B2 O6 Rb1 Sb1 (Pmn21) was studied in HSE06+D3, where its theoretical Eg (direct) equals 5.56 eV, its bandgap calculated with spin–orbit coupling (SOC) equals 5.12 eV, its volumetric mass density equals 4.14 g/cm3 and its E_compound − E_competing phases equals 25 meV atom⁻¹.

Br2 Hg1 N1 O3 Rb1 (P63/mmc) was studied in HSE06, where its theoretical Eg (direct) equals 4.46 eV.

SrHfN2 (P4/nmm) was studied in HSE06, where its theoretical Eg (direct) equals 2.60 eV and its bandgap calculated with spin–orbit coupling (SOC) equals 2.52 eV.

Sr3WO6 (R-3) was studied in HSE06, where its theoretical Eg (direct) equals 4.78 eV.

Ir1 Mg1 O4 (P21/c) was studied in HSE06, where its theoretical Eg (direct) equals 0.94 eV, its volumetric mass density equals 7.19 g/cm3 and its E_compound − E_competing phases equals 109 meV atom⁻¹.

Ba1 Bi1 Se3 (P212121) was studied in HSE06, where its theoretical Eg (direct) equals 1.52 eV.

MgCdSn2As4 (I-4) was studied in HSE06, where its theoretical Eg (direct) equals 0.84 eV.

F5 Nb1 O1 Tl2 (I4mm) was studied in HSE06+D3, where its theoretical Eg (direct) equals 5.67 eV, its bandgap calculated with spin–orbit coupling (SOC) equals 5.42 eV, its volumetric mass density equals 5.41 g/cm3 and its E_compound − E_competing phases equals 29 meV atom⁻¹.